First-principles data

Task: estimate the r²SCAN result for IrLa2Ge3 (space group #25).
Answer: average volume per atom 23.2 Å^3/atom

Task: estimate the r2SCAN+rVV10 result for Pb2AgRbBr6 (space group #146).
Answer: average volume per atom 35.1 Å^3/atom